crystal & symmetry & theory & E$_{form}$ [eV atom⁻¹] \\
\hline
trigonal Zr$_{3}$TiC$_{2}$Ga$_{2}$ & P3m1, no. 156 & r2SCAN & -0.84 \\